1. Co on Cu(100)-supported pseudomorphic bilayer Ni (one adatom): r²SCAN+rVV10 (remark: this method missed its lab check on metal adatoms; the added element's arrangement is assumed) adsorption energy from the free atom (negative if bound) -4.270 eV
2. adsorbed W monomer on O-modified Ru(0001) (¼ ML O): PBEsol (remark: the same calculation in r2SCAN+rVV10 missed its lab check on metal adatoms; the adatom is metastable, as it's lower once it enters or rearranges the surface; the added element's arrangement is assumed) adsorption energy from the free atom (negative if bound) -8.240 eV